Crystal & Symmetry & Functional & Magnetic moment per atom [μ_B/atom] \\
\hline
Ge$_5$SbTe$_4$ & I4/mmm & r2SCAN+rVV10 & 0.00 \\
SnPt$_4$S$_6$ & R-3m & r2SCAN+rVV10 & 0.00 \\
CaMn2Nb3O9 & P3c1 & r2SCAN meta-GGA & 0.47 \\
AgMnSe2 & Cm & r2SCAN meta-GGA & 1.00 \\
Zr$_2$AsTe & P6$_3$/mmc & r2SCAN meta-GGA & 0.00 \\
Na2W2O7 & Pnma & r2SCAN meta-GGA & 0.00 \\
OsWTa$_8$Sb$_2$ & P4mm & r2SCAN+rVV10 & 0.00 \\
BiTe$_2$ & P-3m1 & optB86b-vdW & 0.00 \\
Ge$_9$Si & Cmcm & r2SCAN meta-GGA & 0.00 \\
MgHgSb4 & F222 & r2SCAN+rVV10 & 0.00 \\
Mg$_5$Ca$_2$Li$_5$C$_6$P$_6$ & P3m1 & r2SCAN meta-GGA & 0.00 \\
MgCdSnGeP4 & I-4 & HSE06 hybrid DFT & 0.00 \\
CuGeAsTe & P2$_1$/c & r2SCAN meta-GGA & 0.00 \\
radium bromide & Fm-3m & r2SCAN meta-GGA & 0.00 \\
MgSi$_{10}$C$_{10}$ & R3m & DFT (PBEsol) & 0.00 \\
ReTaSc$_2$C$_4$ & P6$_3$/mmc & r2SCAN meta-GGA & 0.00 \\